DFT results

SrCaAlGa (F-43m) by r²SCAN => mean atomic volume 28 Å3/atom
WNi2Al (P63/mmc) by OFR2 => mean atomic volume 13 Å3/atom
Cd2STe (Pmn21), at 2 gigapascals by Stillinger-Weber (force field) => mean atomic volume 28 Å3/atom
IrRh (P4/mmm) by r²SCAN => mean atomic volume 14 Å3/atom
YZrTe (P4/nmm) by r2SCAN+SOC => mean atomic volume 25 Å3/atom
GdGaO3 (C2/m) by r²SCAN => mean atomic volume 13 Å3/atom
MgGeTe2 (R-3m) by r²SCAN => mean atomic volume 27 Å3/atom
YScInN3 (I4mm), under biaxial strain of +0.8% in the (001) plane by PET-OMat-S (machine-learned potential) => mean atomic volume 13 Å3/atom